First-principles data

Sr2PdAuIn4 (#38), (010)-oriented surface, d_slab = 4.6 Å by r²SCAN+SOC → density of states N(E) averaged over approximately E_F ± 0.2 eV 0.739 states/eV per atom
FePd3 (#139), (100)-oriented surface, d_slab = 3.8 Å by hybrid DFT (HSE06) → theoretical band gap 0.0 eV [experiment: bulk FePd3 (Pm-3m): band gap = 0 eV (a metal, no gap)]
Sc10Ga3As3 (#189) by DFT-LDA (remark: doubtful: the average over energy may be far from the value at the Fermi level itself, and can even change the other way) → density of states N(E) averaged over approximately E_F ± 0.4 eV 0.786 states/eV per atom
Zr3PdCu2Al3 (P31m), neutral Zr-on-Al antisite, 27-atom cell, from the pure elements by r²SCAN+rVV10 → formation enthalpy 2.2 eV
SnGe2Si4 (#5), P dopant on a Si site (site 2 of 8), 1 out of 16 by MS-B86bl (remark: doubtful: it includes the strain energy of another functional's geometry) → substitutional energy 0.6 eV
RaSrNiWO6 (#216), N dopant on an O site, 1 out of 24 by DD-RSH-CAM (remark: not the ground state; doubtful: the moment doesn't fit the electron count, so bands are partly filled on this k-mesh) → theoretical largest energy gap near the Fermi level 3.054 eV, theoretical E_LUMO − E_HOMO 0.000 eV, total spin magnetic moment of the cell 8 Bohr magnetons, maximum site-projected spin moment 1.867 Bohr magnetons
Ta3NbO10 (#6) by hybrid DFT (HSE06) (remark: doubtful: it includes the strain energy of another functional's geometry) → energy of mixing ΔE_mix (reference states: Ta2O5 and Nb2O5, both in space group Pbam) 0.773 meV/atom
Ba3Pd2Ge4, film, in (110) orientation,, roughly 8 angstroms thick, using the ordered phase's crystallographic axes, outermost palladium atoms replaced by platinum by DFT (r2SCAN) → workfunction 3.2 eV